First-principles data

## WOCl4 adsorbed on Si-terminated tetragonal WSi2(112) precovered with 18.5 W per nm², 1.24 nm² cell
rev-vdW-DF2 results
remark: an adsorbed state may be short-lived; it may split as it lands; the layer is metastable
shortest bond between an W atom of the adsorbate and an W atom of the surface: 2.63 angstrom
shortest interfacial Cl–W bond, adsorbate Cl to surface W: 2.42 angstrom
shortest interfacial O–W bond, adsorbate O to surface W: 2.06 angstrom
longest tungsten-chlorine bond length in the adsorbate: 2.76 angstrom
W–O bond distance in the adsorbate: 1.96 angstrom

## Cl/Ge(100) at a coverage of 3.1 nm⁻² (substrate initially bare with p(2×2) buckled dimers), recoil ejection of GeCl from the surface, T = 0 K, supercell area 1.28 nm², one trajectory following a 6.1 eV outward normal recoil of the whole GeCl species, with its Ge atom 2.03 Å deeper than the topmost atom and 3 Ge–Ge bonds to the surface
r2SCAN molecular dynamics results
largest substrate-atom displacement u_max at the instant the emitted GeCl gets clear: 1.67 angstrom